According to r2SCAN, Mg$_2$Zn$_2$STe$_2$Se (Pm, No. 6) has a volume of 26.8 Å^3/atom.
According to r2SCAN, Mg$_2$ZnN$_2$ (I4/mmm, No. 139) has a direction-averaged lattice contribution to the thermal conductivity at 300 K of 18.28 W m-1 K-1, a lattice thermal conductivity perpendicular to the c axis at 300 K of 17.10 W m-1 K-1, a lattice thermal conductivity in the c direction at 300 K of 20.64 W m-1 K-1 and an isotopically pure lattice thermal conductivity κ$_{pure}$ at 300 K, averaged over x, y and z of 19.52 W m-1 K-1.
According to r2SCAN, Ta$_2$NiAl$_3$ (P6$_3$/mmc, No. 194) (external pressure of 5 GPa) has a volume strain ε$_V$ of -2.568 %.
According to PET-MAD-S 1.6 (machine-learned potential), Ga$_4$NP$_2$As (Pm, No. 6) has a volume of 18.3 Å^3/atom.